| compound | symmetry | system | method | remark | result |
|---|---|---|---|---|---|
| TlSc(AsO₄)₂ | No. 119 | - | hybrid DFT (HSE06) | - | calculated bandgap 3.66 eV |
| chopinite Mg₃(PO₄)₂ | No. 14 | - | DD-r2SCANH | - | difference between the lowest direct and fundamental band gaps (E_dir − Eg) in DD-r2SCANH 0.00 eV |
| scandium selenide (Sc₂Se₃) | No. 166 | - | r2SCAN+rVV10 | - | bulk elastic modulus 37 GPa |
| tantalum nitride (Ta₈N₁₃) | No. 12 | - | DFT (r2SCAN) | - | mass density 10.22 g/cm3; E_hull (compound itself excluded from the hull) 20 meV atom⁻¹; E_coh per atom 7.25 eV/atom |
| S₃O₇ | No. 1 | - | DFT (r2SCAN) | - | modulus of elasticity in shear 3 GPa; E-modulus 9 GPa |
| Na₄YSb₃Te₈ | No. 212 | - | DFT (r2SCAN) | - | mean atomic volume 31.6 A^3/atom |
| barium molybdenum oxide (Ba₂MoO₄) | No. 139 | no spin | r2SCAN+rVV10 | - | formation energy per atom -2.74 eV/atom |
| Ti₆RhIn intermetallic | No. 200 | - | DFT (r2SCAN) | the magnetic order is undecided | net magnetic moment μ 0.43 Bohr magnetons per atom |
| cotunnite-type CaH₂ | No. 62 | - | DFT (r2SCAN) | - | calculated minimum direct band gap 4.21 eV |
| lithium thorium oxide (LiThO₂) | No. 166 | - | DFT (r2SCAN) | the magnetic order is undecided | largest site-resolved magnetic moment 0.24 μB; Js 0.00 T; magnitude of the spin polarisation P at the Fermi energy 0.00 %; energy of the lowest non-ferromagnetic order relative to the ferromagnetic state -3 meV per magnetic atom |
| magnesium beryllium fluoride (MgBeF₄) | No. 63 | - | DFT (r2SCAN) | - | mean atomic volume 10.5 A^3/atom |
| thorium ruthenium carbide (ThRuC₂) | No. 76 | - | DFT (r2SCAN) | - | bulk elastic modulus 195 GPa |